Computed values

| Compound | Symmetry | Functional | Bulk elastic modulus [GPa] |
|---|---|---|---|
| TiV₆Mn₂ | C2/m | DFT (PBEsol) | 209 |